2% biaxially tensile-strained free-standing ML 2H-WS₂ containing one Mo_W defect
functional: hybrid DFT (HSE06)
equilibrium charge state at midgap: 0.00 e
single stable charge state: 0.00 e

wurtzite CdSe, substitutional Pb on the Cd site
functional: hybrid DFT (HSE06)
distance between Pb and its nearest neighbor Se in the +2 charge state: 2.65 Å
Pb off-site displacement, q = +2: 0.02 Å
distance between Pb and its nearest neighbor Se in the +1 charge state: 2.77 Å
Pb off-site displacement, q = +1: 0.03 Å

amorphous 3:1:1 indium-gallium-zinc oxide, O atom (bonded to 1 In, 1 Ga and 1 Zn at 1.82 to 2.09 Å) (the lower in coupling of 2 such), defect-free, quenched sample 8
functional: LAK on r2SCAN geometries
remark: such values missed their lab check; a learned potential made the glass
¹⁷O quadrupolar coupling constant C_Q: -3.52 MHz

alpha-quartz SiO₂, substitutional Sn on the Si site paired with the Cu interstitial, charge +2, spin 1/2, about C1 symmetry, nucleus: Si with 4 O at 1.57 to 1.68 Å, 2.75 Å from the atom with the most spin
functional: DD-PBE0 on HSE06 geometries
remark: the isotropic part lacks core polarization
²⁹Si a_iso: 2.73 MHz
A_dip(²⁹Si) (A∥ = A_iso + 2A_dip): -0.58 MHz

hydroxylated anatase TiO₂ (001) facet with 4.7 singly coordinated OH groups per nm², C atom (in C4H13N2OTi; bonded to 3 H and N; one of 4 alike) of the adsorbed product of the step O-Ti(NMe2)3* + OH → O-Ti(NMe2)2(OH)* + NMe2 (earlier: Ti(NMe2)4 binds at O-H and loses NMe2 as HNMe2), coverage 0.78 per nm²
functional: HSE06 ΔSCF on r2SCAN+rVV10 geometries
remark: its lab check passed, but had no case like this; the real surface's full reconstruction is left out; the product may have lower forms
C 1s core ionization energy (relative to the vacuum level of the surface with no adsorbate, calibrated using one experimental peak): 290.53 eV

(0001) face of beta-Si₃N₄ carrying 6.0 OH and 6.0 NH groups per square nanometer, etch step (*N)Si(OH)3 + H2O(g) + H2O(g) → *NH + H2O(g) + Si(OH)4(g) (H2O breaking the last Si-N back bond, with a second H2O as the proton's relay; once the site has reacted with 2 H2O), 1.50 nm² cell
functional: r2SCAN+rVV10
remark: this method missed its lab check on barriers; a higher saddle may lie on the way; the reference surface relaxed to a lower form; the surface is metastable, as it has a lower form
energy barrier from the adsorbed reactants to the transition state: 1.84 eV
ΔETS vs. isolated reactants: 0.61 eV
reverse activation barrier with respect to the adsorbed final state: 2.24 eV

amorphous Al2O3 with 7.2 OH per nm², N atom (in a molecule with no bond to the surface; bonded to 2 C and Si; accepting an H bond from O) of intact adsorbed SiH3(NiPr2), coverage 0.90 per nm²
functional: r2SCAN ΔSCF on r2SCAN+rVV10 geometries
remark: not checked against measurements; one small patch, and a learned potential made the glass; the surface is metastable, as it has a lower form
N 1s core-level shift with respect to gaseous SiH₃(NiPr₂) (its N bound to 2 C and Si): 0.02 eV
initial-state part of the N 1s binding-energy shift relative to N bonded to 2 C and Si in gas-phase SiH₃(NiPr₂): 0.92 eV
final-state (screening) contribution to the N 1s core-level shift relative to N bonded to 2 C and Si in gaseous SiH₃(NiPr₂): -0.90 eV

exchange reaction RhH₂F₄(g) + BH₃(g) → RhH₃F₃(g) + BH₂F(g)
functional: ωB97X-D3(BJ)
remark: a species has a lower, rearranged form; a species is a high-lying quartet, not what would really form
reacting Rh-F bond length in reactant 1: 1.81 Å
Mayer bond order in reactant 1 of the Rh–F bond involved in the reaction: 0.91
net charge on the Rh atom in reactant 1 by Hirshfeld partitioning: 0.77 e

HF₂⁻-mediated Si–Ge bond breaking with NH₄⁺ participation in the SiGe model compound SiH₂(OH)-GeH₃ in water, 3 further explicit waters, etchant at 1 mol/L, its parts already together, associative path
functional: r2SCAN-D4/SMD//B3LYP-D4
remark: this method missed its lab check; the change with temperature is unreliable; ωB97M-V's barriers for Ge and SiGe are far above those from measured etch rates
log10 of the pseudo-first-order Eyring rate constant per bond in s⁻¹ at 80 °C and 1 mol/L preassociated etchant: 3.8

4H-SiC, substitutional Mg on the Si site paired with substitutional Mg on the Si site, on the hexagonal site of Si and the quasi-cubic site of Si, net spin 5 μB at charge +1 and 4 μB at charge 0, in a metastable form at charge 0
functional: HISS
remark: the spin is unsure; such values missed their lab check
vertical PL energy, conduction band electron captured by the defect at q = +1: 2.80 eV
Franck-Condon photoionization energy for electron release from charge 0: 3.58 eV
photon energy of vertical emission on hole capture at charge 0, if radiative: 0.10 eV
vertical absorption energy for exciting a valence band electron to the defect at charge +1: 0.88 eV

NaCl-type MgO–ZnO superlattice with (111) orientation, 1 and 1 cation planes in turn, stress-free, space group R-3m, pseudocubic axes a ≤ b ≤ c, single domain at 0 K and fixed strain
functional: DFT-PBEsol
remark: not checked against measurements; r2SCAN+rVV10 misses the rise in permittivity seen in real (Be,Mg)O films
lowest eigenvalue of ε(0): 14.7
middle eigenvalue of the static dielectric tensor: 17.4
static relative permittivity εr (maximum principal value): 17.4

HfZrO4 (space group Pc), F on O's site, on the O site with 1 Hf + 2 Zr neighbours at a mean 2.11 Å, net spin 1 μB at charge 0 and 0 μB at charge -1
functional: hybrid DFT (HSE06)
remark: a lower electronic state was found; the host also self-traps holes; such energies were too low in their lab check
photon energy of vertical emission on hole capture at charge -1, if radiative: 4.04 eV

niobium nitride Nb₂N (space group P3̄1m), dissolved Hf, rich limits set by the pure elements or spontaneous vacancies, ignoring other compounds
functional: DFT (r2SCAN)
remark: this method missed its lab check
equilibrium activation energy for diffusion by the Nb vacancy mechanism, relative to its most stable site (Nb-rich limit): 6.06 eV
Q (V_Nb mechanism, equilibrium, N-rich, from the most stable site): 4.48 eV

tungsten silicide W₅Si₃ (space group I4/mcm), W5Si3-type structure, in tension along [110], other stresses relaxed
functional: DFT (r2SCAN)
remark: past the first instability in r2SCAN
true stress σ at a tensile strain of 12.5%: 27.8 GPa
true stress σ at a tensile strain of 15%: 28.3 GPa
true stress σ at a tensile strain of 17.5%: 28.1 GPa
true stress σ at a tensile strain of 20%: 26.1 GPa

uncovered (111) face of palladium, O atom (bonded to C, and to Pd of the surface; accepting an H bond from O) of intact adsorbed acetylacetone (enol), coverage 0.95 per nm²
functional: r2SCAN ΔSCF on r2SCAN+rVV10 geometries
remark: not checked against measurements
core-level O 1s binding-energy shift (relative to O bonded to C in gaseous Hacac, after adding the adsorbate-free surface's work function): -1.65 eV
initial-state part of the O 1s shift (relative to O bonded to C in gaseous Hacac, after adding the adsorbate-free surface's work function): 1.51 eV
final-state (screening) part of the O 1s shift (relative to O bonded to C in gaseous Hacac, after adding the adsorbate-free surface's work function): -3.16 eV

MgO (space group Fm-3m), Pb on Mg's site, charge +2, atom: O with 5 Mg at 2.12 to 2.17 Å and 1 Pb at 2.14 Å, 2.1 Å from the defect
functional: DFT (r2SCAN)
ground-state Bader charge of O: -1.48 e
shift in the QTAIM atomic charge of O from its value in the defect-free crystal: 0.19 e

tetragonal (P42/nmc) HfO2 with La on 6.25% of the cation sites and Ta on 6.25% of the cation sites, clamped to the polar phase's (001) plane at 0% biaxial strain, in its own lowest orientation, one quasi-random Hf28La2Ta2O64 cell
functional: DFT (r2SCAN)
remark: the same calculation in r2SCAN+rVV10 missed its lab check; the tetragonal cell is distorted, and is tetragonal only on average
relative energy with respect to the ferroelectric Pca2_1 film: 38.8 meV per formula unit

capacitor at V = 0 (film: wurtzite Zn₀.₆₇Mg₀.₃₃O (0001), both electrodes: NiAl (001) with Al termination), 8 cation planes thick, ordered alloy with zigzag chains of the rarer cation, CsCl-type NiAl strained to fit the film, single domain
functional: RPBE on r2SCAN+rVV10 geometries
remark: not checked against measurements; an interface reacted; sensitive to the k-mesh; carriers spilled into the film in r2SCAN+rVV10, so barriers and fields reflect a pinned band edge, not the interface
out-of-plane electric field Ez inside the film (negative if antiparallel to P): 2.0 MV/cm

amorphous 3:2:1 indium-gallium-zinc oxide, Ga atom (bonded to 4 O; 2.88 Å from the defect) at interstitial H (charge -1; as a hydroxyl; nearest metals Ga at 2.3 Å, In at 2.3 Å, In at 2.6 Å, In at 2.9 Å and Ga at 2.9 Å)
functional: LAK on r2SCAN geometries
remark: such values missed their lab check; a learned potential made the glass; it may ionize in a larger cell; metals trap two of the electrons, and in HSE06 such forms are almost never as stable as charge +1
nuclear quadrupole coupling constant C_Q of ⁷¹Ga: 15.4 MHz

single Ga atom on Se-deficient freestanding monolayer InSe, one Se atom removed from the top surface, where it lands from above
functional: r2SCAN+rVV10
Bader charge of Ga: 0.46 e
μ_Ga (Hirshfeld): 0.07 μB
M_tot: 1 μB
nearest-neighbor Ga–Se distance: 2.77 Å
nearest-neighbor Ga–In distance: 3.18 Å

polar Pca2_1 Hf₀.₅Zr₀.₅O₂(001) slab between the (110) faces of two tungsten electrodes shorted together, 8 cation planes thick, ordered alloy, bcc W strained to fit the film, abrupt single-domain model, polarization counted from cubic fluorite, polarized from bottom to top, with one added O atom between cation planes 2 and 3 from the bottom, one per 79 Å², neutral cell, planes counted from the interface that the polarization points away from
functional: r2SCAN+rVV10
remark: not checked against measurements; the added atom left the layer that it was put in
out-of-plane polar cation–anion displacement δz in cation plane 2: 0.29 Å
out-of-plane polar cation–anion displacement δz in cation plane 3: 0.25 Å
out-of-plane polar cation–anion displacement δz in cation plane 4: 0.27 Å
out-of-plane polar cation–anion displacement δz in cation plane 5: 0.27 Å
out-of-plane polar cation–anion displacement δz in cation plane 6: 0.27 Å
out-of-plane polar cation–anion displacement δz in cation plane 7: 0.28 Å

amorphous 1:4:1 indium-gallium-zinc oxide, Zn atom (bonded to 4 O; 3.83 Å from the defect) at an O vacancy (charge 0; the missing O was bonded to 3 Ga and 1 Zn; nearest metals Ga at 1.4 Å, Ga at 1.8 Å, Ga at 2.4 Å, Zn at 2.5 Å and Ga at 3.7 Å)
functional: DFT (r2SCAN)
remark: not checked against measurements; a learned potential made the glass; with the core hole its sign may differ
initial-state zinc 1s core-electron binding energy minus its mean value in the film without defects: 0.20 eV
ΔEB(Zn 1s, initial state) with respect to the same site in the defect-free cell: -0.05 eV

gas-phase reaction Ta(CH₃)₃Cl₂ + PH₃ → Ta(CH₃)₂(PH₂)Cl₂ + CH₄
functional: transition-state theory with Eckart tunneling on PW6B95-D3(BJ)//ωB97X-D3(BJ)
remark: the same calculation in ωB97M-V missed its lab check on rates
log₁₀ of the rate coefficient in cm³ molecule⁻¹ s⁻¹ at 100 °C in the high-pressure limit: -27.1
log₁₀ of the rate coefficient in cm³ molecule⁻¹ s⁻¹ at 200 °C in the high-pressure limit: -24.4
log₁₀ of the rate coefficient in cm³ molecule⁻¹ s⁻¹ at 300 °C in the high-pressure limit: -22.5
log₁₀ of the rate coefficient in cm³ molecule⁻¹ s⁻¹ at 400 °C in the high-pressure limit: -21.2

zinc-blende BN, substitutional Si on the N site, charge +2, 3 unpaired electrons
functional: PBEsol (partly with r2SCAN force constants) + T-matrix
remark: not checked against measurements; the defect's scattering is probably a little low; a charged defect's resonance can depend on the cell's size; leaves out scattering by the defect's spin or reorientation; from a small supercell, whose images affect the defect strongly
lowest resonance frequency of phonon scattering from scattering phase shifts, sharp and broad resonances alike: 9.6 THz